Simulation summary

Ti substituting for Ge (Ti_Ge) in hexagonal Bi2Ge3O9 (space group P63/m, #176) (site fraction 1/6) was studied in HSE06 (remark: doubtful: it includes the strain energy of another functional's geometry), where its energy of substitution equals -4.20 eV.

tetragonal LaAu6Si2 (space group P4/mmm, #123) was studied in r2SCAN+rVV10, where its DOS within ~0.4 eV of EF equals 0.329 states/eV per atom.

Within r2SCAN, tetragonal La2Ni4P3 (space group I-4m2, #119) is found to have an E_f of -1.01 eV atom⁻¹.

Zn substituting for Ti (Zn_Ti) in karrooite (MgTi2O5) (space group Cmcm, #63) (site fraction 1/12) was studied in r2SCAN+rVV10, where its calculated largest gap near EF equals 2.210 eV and its calculated energy gap between occupied and unoccupied states equals 0.297 eV. In experiments on undoped MgTi2O5 (pseudobrookite, Cmcm), the band gap is 3.4 eV.

Within GW (G0W0@r2SCAN), monoclinic Mg2Cd2Zn4Te5Se3 (space group Pm, #6) is found to have a calculated energy gap of 1.92 eV.

The (101) surface of tetragonal RaZnPF (space group P4/nmm, #129) (7.6 Å thick layer) was studied in PET-MAD-S 1.6 (machine-learned potential), where its γ_surf equals 0.53 J m-2.

Within HSE06, the (100) surface of ScFeSi (space group P4/nmm) (5.8 Å film) is found to have a DOS within ~0.2 eV of EF of 0.553 states/eV per atom.

orthorhombic PdAgO3 (space group Cmmm, #65) was studied in HSEsol, where its DOS within ~0.4 eV of EF equals 0.289 states/eV per atom.

Fe substituting for Mo (Fe_Mo) in orthorhombic MoNi2Si3 (space group Pmc21, #26) (site fraction 1/4) was studied in LDA (remark: doubtful: it includes the strain energy of another functional's geometry), where its energy of substitution equals 0.56 eV.

NiAu4Sn10 (space group R-3m) was studied in MACE-MPA-0 (machine-learned potential), where its second-order elastic constant C44 equals 17.15 GPa, its Poisson's ratio (Hill) equals 0.419, its vL (polycrystal) equals 3.099 km/s, its aggregate shear-wave velocity VS equals 1.157 km/s and its elastic-constant Debye temperature TD equals 133.3 K.

Within PBEsol, the (110) surface of orthorhombic Cd3HgSe4 (space group Pmn21, #31) (11.3 Å thick layer) is found to have a CBM depth below vacuum of 4.56 eV.

Within HSE06, a neutral Zn-on-Au antisite (14-fold site) in Mg3Sc2Au2Zn (space group P-4m2) (32-atom cell, from the pure elements) (remark: doubtful: it includes the strain energy of another functional's geometry) is found to have a formation energy E_f of 1.01 eV.

Within r2SCAN, Zr3S4Se2 (space group P-3m1) is found to have a calculated largest gap near EF of 0.890 eV and a calculated energy gap between occupied and unoccupied states of 0.890 eV.

Li substituting for Mg (site 1 of 3) in Mg3CdZn4S8 (space group P3m1) (1 in 9) was studied in r2SCAN, where its energy of substitution equals 2.31 eV.

The (100) surface of tetragonal Rb2PdH4 (space group I4/mmm, #139) (6.0 Å thick layer) was studied in AM05, where its E_vac − E_VBM equals 4.13 eV.

BaMgGaSn2 (space group I-4m2) was studied in MS0 (remark: doubtful: it includes the strain energy of another functional's geometry), where its E_f equals -0.46 eV atom⁻¹.

Within BEEF-vdW, monoclinic Co2Ni3PtSi6 (space group Pm, #6) is found to have an E_f of -0.44 eV atom⁻¹.

Within HSE06, Ti3WRu2 (space group P4/mmm) is found to have a DOS within ~0.2 eV of EF of 0.465 states/eV per atom.

Y substituting for Sr (Y_Sr) in monoclinic SrPtPd2As (space group C2/m, #12) (site fraction 1/6) was studied in HSEsol, where its DOS within ~0.4 eV of EF equals 0.335 states/eV per atom.

Within r2SCAN, the (110) surface of tetragonal CrPd8 (space group I4/mmm, #139) (11.6 Å thick layer) (remark: not the ground state) is found to have a net magnetic moment μ of 0.28 μB/atom.

rhombohedral VTe2H (space group R3m, #160) was studied in HSE06+D3 (remark: doubtful), where its harmonic mean of the directional hole effective masses equals 0.434 m₀.

Ga substituting for Hg (Ga_Hg) in tetragonal HgSe (space group P42/mnm, #136) (site fraction 1/16) was studied in HSE06, where its calculated energy gap between occupied and unoccupied states equals 0.000 eV.

Within HSE06, the (100) surface of tetragonal In2Se5 (space group I4/m, #87) (10.9 Å thick layer) is found to have a CBM depth below vacuum of 4.40 eV.

Within PET-OMat-S (machine-learned potential), KLi2Sb (space group Pmmn) is found to have a volume per atom of 28.0 Å³/atom.